Ca$_4$N$_2$HCl (space group R$\bar{3}$m) by HSE06 hybrid DFT (remark: doubtful) => hole mass (harmonic mean over directions) 2.707 m_e
MnPd$_3$ (space group Pm$\bar{3}$m), in the MnNi$_3$ lattice by r2SCAN meta-GGA => calculated band gap 0.0 eV
HfO$_2$ (space group P4$_2$/nmc), ε_[110] = +1%, uniaxial by DFT (PBEsol) => long-wavelength refractive index (mean over directions) 2.277 [measured: unstrained HfO2 (phase not stated): refractive index 1.95 (infrared)]
AlB$_3$SbAs$_3$ (space group Pm) by SCAN (remark: doubtful) => mean electron mass 0.29 electron masses
ordered Sn$_{0.25}$Si$_{0.25}$Ge$_{0.5}$ (space group P3m1), ε_[1$\bar{1}$00] = +4.5%, uniaxial by SG4 (remark: doubtful: differences from other cells or methods may come from unequal k-meshes, smearings or other settings; without LO-TO splitting) => top optical phonon 368 cm⁻¹
K$_3$AlP$_2$ (space group Ibam), (001) in-plane biaxial strain of +2.4% by DFT (PBEsol) (remark: doubtful) => static permittivity 12
SrRuTeO$_6$ (space group P312), at 10 GPa by optB88-vdW => largest spin moment on one atom 1.445 μB
RhCu$_2$ (space group Immm) by MS1 => energy of formation 0.1 eV per atom
ordered Ga$_{0.75}$Al$_{0.25}$P$_{0.25}$As$_{0.75}$ (space group Amm2), (001) plane strained biaxially by +1.5%, remaining dimensions unchanged by HSE06 hybrid DFT => calculated smallest direct gap 1.489 eV, energy relative to the unstrained cell 5.327 meV/atom, mean in-plane stress, positive in tension 2.470 GPa
ordered ZrTaSi$_{0.5}$Ge$_{0.5}$ (space group Imma), (001) in-plane biaxial strain of -1% by r2SCAN+SOC => volume 18 Å³ per atom
InGa$_4$N$_4$Sb (space group Cm) by HSE12 => calculated band gap 0.0 eV
Ru$_4$CN$_2$O (space group P2/m) by r2SCAN meta-GGA => density of states within about 0.2 eV of the Fermi level 0.897 states/eV per atom